| formula | space group | case | functional | calculated widest gap near the Fermi level [eV] | calculated gap between filled and empty levels [eV] |
|---|---|---|---|---|---|
| CsKAgSb | P2$_{1}$/m, #11 | neutral antisite silver on the potassium sublattice (AgK), 32-atom supercell | CAM-B3LYP | 3.849 | 3.849 |
| Ca4Sn3GeN8 | R-3m | - | DD-RSH-CAM | 2.768 | 2.768 |